Within HSE06 ΔSCF on r²SCAN+rVV10 geometries, a surface O atom (bonded to 2 Al, and to Ir of the adsorbate; accepting an H bond from O; 0.1 Å below the adsorbate-free surface's top heavy atom) beside the adsorbed product of the step O-H* + Ir(acac)3 → O-Ir(acac)2* + Hacac on hydroxylated α-Al2O3(0001) surface with 15.3 bridging OH groups per nm² (coverage = 0.73/nm2) (remark: its lab check passed, but had no case like this; the product may have lower forms) is found to have a core-level O 1s binding-energy shift (relative to the substrate's own line) of -0.57 eV.
An O atom (neighbours Ga at 1.84 Å (which has 4 O), Zn at 1.90 Å (3 O), Zn at 1.95 Å (4 O); 2.86 Å from the defect) at an O vacancy (charge 0; the missing O was bonded to 4 Zn; nearest metals Zn at 1.6 Å, Zn at 1.7 Å, Zn at 1.7 Å, Zn at 2.0 Å and Zn at 3.1 Å) in a-GaZnO (Ga:Zn = 1:5) was studied in HSE06 ΔSCF on r²SCAN geometries (remark: not checked against measurements; a learned potential made the glass), where its core-level O 1s binding-energy shift (relative to its element's mean in the defect-free film) equals -0.13 eV.
Within r²SCAN ΔSCF on HSE06 geometries, an O atom (bonded to 2 Si at 1.64 to 1.65 Å with an angle of 142°; 2.3 Å from the defect's centre; 0.1 Å into the Si from the interface) at a regular Si-Si bond with added O (charge 0; 1.5 Å into the Si from the interface) in a stack of SiO2 on Si(001) (model 3) (remark: atoms' shifts narrowly missed their lab check; one small model of the interface; includes this model's interface dipole) is found to have a core-level O 1s binding-energy shift (relative to the mean line inside the amorphous SiO2 without the defect) of -0.98 eV.
The O atom (of those within 4 Å) whose 1s level changes most at interstitial H (charge -1) in a-InGaO (In:Ga = 3:1) was studied in LAK ΔSCF on r²SCAN geometries (remark: not checked against measurements; a learned potential made the glass; without the cell's charged background, about 0.2 eV higher per unit of positive charge; some sites may ionize in a larger cell; some sites aren't minima in HSE06; some sites include a lasting rearrangement of the glass; most sites probably have a lower form), where its core-level O 1s binding-energy shift (relative to its element's mean in the defect-free film, mean over 34 sites) equals -0.39 eV, its core-level O 1s binding-energy shift (relative to its element's mean in the defect-free film, lowest of 34 sites) equals -1.06 eV, its core-level O 1s binding-energy shift (relative to its element's mean in the defect-free film, highest of 34 sites) equals 0.32 eV, its core-level O 1s binding-energy shift (relative to its element's mean in the defect-free film, mean over the 8 sites where it's bonded to 2 In and 1 Ga) equals -0.26 eV, its core-level O 1s binding-energy shift (relative to its element's mean in the defect-free film, mean over the 10 sites where it's bonded to 3 In) equals -0.63 eV and its core-level O 1s binding-energy shift (relative to its element's mean in the defect-free film, mean over the 3 sites where it's bonded to 3 In and 1 Ga) equals -0.22 eV.
Within PBEsol ΔSCF on r²SCAN geometries, a nearest-neighbor Hf_Ge–V_O pair in quartz-type germanium(IV) oxide (charge +2, atom: O with 1 Ge at 1.74 Å and 1 Hf at 1.97 Å, 1.9 Å from the defect) (remark: such values missed their lab check) is found to have a core-level O 1s binding-energy shift (relative to the perfect crystal) of 0.29 eV.
Within r²SCAN ΔSCF on r²SCAN+rVV10 geometries, an O atom (in O2; bonded to O, and to Ga of the surface) of reacted O3 (split into O2 (on As and Ga) and O (on As and Ga)) on bare (110) face of In0.5Ga0.5As (coverage = 0.69/nm2) (remark: not checked against measurements; the alloy is an ordered stand-in; other products may be lower; less sure, as electrons probably drifted into a level that the hole pulls down) is found to have a core-level O 1s binding-energy shift (relative to O bonded to 2 O in gaseous O3) of -11.35 eV and a final-state (screening) part of the O 1s shift (relative to O bonded to 2 O in gaseous O3) of -4.51 eV.
A nearest-neighbor Al_Y–Hf_Y pair in C-type yttrium sesquioxide (charge -1, on the Y site with 6 O at 2.25 to 2.33 Å and the Y site with 6 O at 2.28 Å, atom: O with 1 Hf at 1.97 Å and 2 Y at 2.20 to 2.29 Å, 2.0 Å from the defect) was studied in PBEsol ΔSCF on r²SCAN geometries (remark: such values missed their lab check), where its core-level O 1s binding-energy shift (relative to the perfect crystal) equals -0.67 eV.
Within r²SCAN ΔSCF, an O atom (of a hydroxyl; neighbours In at 2.17 Å (which has 4 O), In at 2.19 Å (6 O); H at 0.975 Å; 0.97 Å from the defect) at interstitial H (charge -1; as a hydroxyl; nearest metals In at 2.5 Å, In at 2.6 Å, In at 2.7 Å, In at 2.9 Å and In at 3.0 Å) in amorphous In2O3 (a-In2O3) (remark: a learned potential made the glass; it may ionize in a larger cell; metals trap two of the electrons, and in HSE06 such forms are almost never as stable as charge +1; without the cell's charged background, about 0.2 eV higher per unit of positive charge) is found to have a core-level O 1s binding-energy shift (relative to its element's mean in the defect-free film) of 1.40 eV.
Within PBEsol ΔSCF on r²SCAN+rVV10 geometries, an O atom (in C7H12HfNO; bonded to H and Hf, and to La of the surface; accepting an H bond from O) of the adsorbed product of the step O-Hf(C5H5)(NMe2)2* + H2O → O-Hf(C5H5)(NMe2)(OH)* + HNMe2 (earlier: HfCp(NMe2)3 binds at O-H and loses NMe2 as HNMe2) on hydroxyl-terminated hexagonal La2O3(0001) with a surface OH density of 10.0 nm⁻² (coverage = 0.83/nm2) (remark: its lab check passed, but had no case like this; one of several forms of this termination; the surface is metastable, as it has a lower form; the substrate's O line converged slowly; the product may have lower forms; a little less sure, as it converged slowly) is found to have a core-level O 1s binding-energy shift (relative to the substrate's own line) of 2.71 eV.
An O atom (bonded to 3 Al at 1.75 to 2.00 Å; 2.4 Å from the defect's centre; 3.0 Å into the amorphous Al2O3 from the interface) at an O vacancy with added 2 H (charge +4; 1.4 Å into the amorphous Al2O3 from the interface) in a stack of amorphous Al2O3/amorphous SiO2 heterostructure was studied in PBEsol ΔSCF on HSE06 geometries (remark: atoms' shifts narrowly missed their lab check; one small model of the interface; includes a wider rearrangement of the stack; an unsure alignment; the passivant doesn't stay bonded at the defect), where its core-level O 1s binding-energy shift (relative to the mean line inside the amorphous Al2O3 without the defect) equals 1.68 eV, its initial-state part of the O 1s shift (relative to the mean line inside the amorphous Al2O3 without the defect) equals 1.81 eV and its final-state (screening) part of the O 1s shift (relative to the mean line inside the amorphous Al2O3 without the defect) equals -0.13 eV.
Within PBEsol ΔSCF on HSE06 geometries, an O atom (bonded to 2 Al at 1.70 to 1.76 Å with an angle of 145°; 4.4 Å from the defect's centre; 5.5 Å into the amorphous Al2O3 from the other interface) at an O vacancy (charge 0; 4.2 Å into the amorphous Al2O3 from the interface) in a stack of amorphous HfO2/amorphous Al2O3 heterostructure (remark: atoms' shifts narrowly missed their lab check; one small model of the interface; not converged with the cell's size) is found to have a core-level O 1s binding-energy shift (relative to the same atom without the defect) of 0.15 eV and an initial-state part of the O 1s shift (relative to the same atom without the defect) of 0.15 eV.
An O atom (of a hydroxyl; neighbours Zn at 1.93 Å (which has 4 O), Zn at 2.00 Å (5 O); H at 0.962 Å; 0.96 Å from the defect) at interstitial H (charge -1; as a hydroxyl; nearest metals Zn at 2.4 Å, Zn at 2.5 Å, In at 2.9 Å, Zn at 3.0 Å and In at 3.1 Å) in a-InZnO (In:Zn = 1:2) was studied in LAK ΔSCF on r²SCAN geometries (remark: a learned potential made the glass; it may ionize in a larger cell; metals trap two of the electrons, and in HSE06 such forms are almost never as stable as charge +1; includes a lasting rearrangement of the glass; without the cell's charged background, about 0.2 eV higher per unit of positive charge), where its core-level O 1s binding-energy shift (relative to its element's mean in the defect-free film) equals 1.55 eV.
Within LAK ΔSCF on r²SCAN geometries, an O atom (neighbours In at 2.11 Å (which has 5 O), In at 2.18 Å (5 O), In at 2.19 Å (5 O), In at 2.25 Å (6 O)) in amorphous In-Ga-Zn oxide (In:Ga:Zn = 10:1:1) (defect-free, quenched sample 7) (remark: not checked against measurements; a learned potential made the glass) is found to have a core-level O 1s binding-energy shift (relative to its element's mean in the defect-free film) of -0.12 eV.
An O atom (neighbours Ga at 1.83 Å (which has 4 O), Ga at 1.89 Å (4 O), Ga at 1.94 Å (5 O)) in amorphous Ga2O3 (a-Ga2O3) (melt-quench model no. 6, without defects) was studied in HSE06 ΔSCF on r²SCAN geometries (remark: not checked against measurements; a learned potential made the glass), where its core-level O 1s binding-energy shift (relative to its element's mean in the defect-free film) equals 0.45 eV.
Within LAK ΔSCF on r²SCAN geometries, an O atom (neighbours Zn at 2.06 Å (which has 3 O), In at 2.12 Å (5 O), In at 2.17 Å (5 O), In at 2.33 Å (6 O); 2.72 Å from the defect) at an O vacancy (charge 0; the missing O was bonded to 1 In and 3 Zn; nearest metals Zn at 1.6 Å, Zn at 1.8 Å, Zn at 1.8 Å, In at 2.6 Å and Zn at 3.1 Å) in amorphous In-Zn oxide (In:Zn = 1:3) (remark: not checked against measurements; a learned potential made the glass) is found to have a core-level O 1s binding-energy shift (relative to its element's mean in the defect-free film) of -0.12 eV.
Within r²SCAN ΔSCF on HSE06 geometries, an O atom (bonded to 1 H at 0.99 Å and 2 Al at 1.78 to 1.85 Å; bonded to the added H; 2.4 Å into the amorphous Al2O3 from the interface) at an O vacancy with added H (charge +3; 2.6 Å into the amorphous Al2O3 from the interface) in a stack of amorphous Al2O3 on amorphous InGaZn4O7 (remark: atoms' shifts narrowly missed their lab check; one small model of the interface; includes a wider rearrangement of the stack; atoms move off their sites; the passivant doesn't stay bonded at the defect) is found to have a core-level O 1s binding-energy shift (relative to the same atom without the defect) of 2.46 eV.